1. Bi5S7 (C2/m), neutral Bi vacancy (site 1 of 3), 36-atom cell, Bi-rich: SG4 (remark: doubtful: it includes the strain energy of another functional's geometry) defect formation enthalpy ΔHf -0.24 eV
2. PtAu3 (Pmmm), neutral Au vacancy (next to 10 Au and 2 Pt), 32-atom cell, Pt-rich: AM05 (remark: doubtful: it includes the strain energy of another functional's geometry) defect formation enthalpy ΔHf 1.64 eV
3. As4GaIn5Sb2 (Pmm2), neutral vacancy on the indium sublattice (site 1 of 5), 24-atom cell, chemical potentials of the pure elements: r²SCAN+D3(BJ)-ATM defect formation enthalpy ΔHf 3.90 eV
4. Ir3Ni5Si8 (Cm), neutral vacancy on the iridium sublattice (6-fold site), 32-atom cell, chemical potentials of the pure elements: TM (remark: doubtful: it includes the strain energy of another functional's geometry) defect formation enthalpy ΔHf 2.70 eV
5. Hf4SnC2As (P-6m2), neutral Hf vacancy (site 1 of 2), 32-atom cell, from the pure elements: r2SCAN defect formation enthalpy ΔHf 5.17 eV
6. AuBiCu5Sn5 (P1), neutral gold interstitial, 24-atom cell, chemical potentials of the pure elements: MACE-MPA-0 (machine-learned potential) defect formation enthalpy ΔHf 0.37 eV
7. ScHfZr2 (P4/mmm), neutral Sc vacancy, 32-atom cell, from the pure elements: HSE06 (remark: doubtful: it includes the strain energy of another functional's geometry) defect formation enthalpy ΔHf 2.50 eV
8. CuPt-type AgPd, neutral vacancy on the silver sublattice, 32-atom supercell, Pd-rich conditions: PBEsol defect formation enthalpy ΔHf 1.20 eV
9. Cd6MgSe8Zn (I-4m2), neutral vacancy on the selenium sublattice (next to 3 Cd and 1 Mg), 32-atom cell, chemical potentials of the pure elements: PBEsol defect formation enthalpy ΔHf 2.80 eV
10. Ba2LaO6Ru (P-1), neutral vacancy on the oxygen sublattice (site 3 of 3), 30-atom cell, chemical potentials of the pure elements: r2SCAN (remark: not the ground state) defect formation enthalpy ΔHf 4.45 eV
11. Mn2O7Sr3 (I4/mmm), neutral vacancy on the manganese sublattice, 48-atom cell, chemical potentials of the pure elements: BEEF-vdW (remark: not the ground state; doubtful: it includes the strain energy of another functional's geometry) defect formation enthalpy ΔHf 7.41 eV
12. AgGa2Sc4Zn (R-3m), neutral antisite scandium on the gallium sublattice, 32-atom cell, chemical potentials of the pure elements: PBEsol defect formation enthalpy ΔHf 2.50 eV
13. LaAu2GaSi (P4/nmm), neutral Ga-on-La antisite, 40-atom cell, from the pure elements: HSE06 (remark: doubtful: it includes the strain energy of another functional's geometry) defect formation enthalpy ΔHf 4.55 eV
14. Pb7S4Se3 (C2/m), neutral antisite sulfur on the selenium sublattice (site 1 of 2), 42-atom cell, chemical potentials of the pure elements: r²SCAN+rVV10 defect formation enthalpy ΔHf -0.10 eV
15. AuBa2IO2 (R-3m), neutral antisite iodine on the gold sublattice, 24-atom cell, chemical potentials of the pure elements: r²SCAN+rVV10 (remark: doubtful: it includes the strain energy of another functional's geometry) defect formation enthalpy ΔHf -0.81 eV
16. K2TiRuO6 (Fm-3m), neutral K vacancy, 40-atom cell, from the pure elements: HSE06 (remark: doubtful: it includes the strain energy of another functional's geometry) defect formation enthalpy ΔHf 4.03 eV
17. Ga40GeMo8 (R-3), neutral boron interstitial, 49-atom cell, chemical potentials of the pure elements: MS2 (remark: doubtful: it includes the strain energy of another functional's geometry) defect formation enthalpy ΔHf 0.99 eV
18. O5Sc2Zn2 (P-3m1), neutral vacancy on the oxygen sublattice (next to 3 Sc and 3 Zn), 36-atom cell, chemical potentials of the pure elements: LDA (remark: doubtful: it includes the strain energy of another functional's geometry) defect formation enthalpy ΔHf 5.33 eV
19. Ca2Ag3Ga4Al (P-4m2), neutral Ca vacancy, 30-atom cell, from the pure elements: PBEsol defect formation enthalpy ΔHf 3.20 eV
20. Mo7Ti (P2/m), neutral vacancy on the molybdenum sublattice (site 2 of 4), 32-atom supercell, Mo-rich conditions: PET-OMAD-S (machine-learned potential) defect formation enthalpy ΔHf 3.16 eV
21. Ba2CuGa3Ge4 (P-4m2), neutral Ge interstitial, 30-atom cell, from the pure elements: PET-OMat-S (machine-learned potential) defect formation enthalpy ΔHf 1.41 eV
22. CdRb2Sn (Cmcm), neutral vacancy on the tin sublattice, 32-atom cell, chemical potentials of the pure elements: PET-OMat-S (machine-learned potential) defect formation enthalpy ΔHf 1.32 eV
23. Y3AgGa12 (P4/mmm), neutral Ag-on-Y antisite (site 1 of 2), 32-atom cell, from the pure elements: r2SCAN defect formation enthalpy ΔHf 3.53 eV
24. Nb2O6SrTi2 (P4/mmm), neutral antisite titanium on the niobium sublattice, 44-atom cell, chemical potentials of the pure elements: LDA (remark: doubtful: it includes the strain energy of another functional's geometry) defect formation enthalpy ΔHf -0.78 eV
25. CaCoGe2Ni (I-4m2), neutral vacancy on the germanium sublattice, 25-atom cell, chemical potentials of the pure elements: PBEsol defect formation enthalpy ΔHf 2.89 eV
26. AlGa4N4P (Imm2), neutral vacancy on the phosphorus sublattice, 50-atom cell, chemical potentials of the pure elements: PBEsol defect formation enthalpy ΔHf -0.62 eV
27. Pb7SeTe6 (P-1), neutral antisite selenium on the tellurium sublattice (site 2 of 3), 28-atom cell, chemical potentials of the pure elements: TPSS (remark: doubtful: it includes the strain energy of another functional's geometry) defect formation enthalpy ΔHf -0.29 eV
28. Ag2BiPd5 (C2/m), neutral antisite palladium on the bismuth sublattice, 32-atom cell, chemical potentials of the pure elements: TM (remark: doubtful: it includes the strain energy of another functional's geometry) defect formation enthalpy ΔHf 1.39 eV
29. Al6As4GaP3 (P-1), neutral antisite gallium on the arsenic sublattice (next to 4 Al and 2 Ga), 28-atom cell, chemical potentials of the pure elements: PBEsol defect formation enthalpy ΔHf 0.58 eV
30. Al2CuNi2Ti (Amm2), neutral boron interstitial, 24-atom cell, chemical potentials of the pure elements: r2SCAN defect formation enthalpy ΔHf 1.55 eV
31. Nb3Zn (Pm-3n), neutral antisite zinc on the niobium sublattice, 32-atom supercell, Nb-rich conditions: PBEsol defect formation enthalpy ΔHf 0.03 eV
32. YRuAl11 (P-1), neutral N interstitial, 26-atom cell, from the pure elements: r²SCAN+SOC (remark: doubtful: it includes the strain energy of another functional's geometry) defect formation enthalpy ΔHf -1.97 eV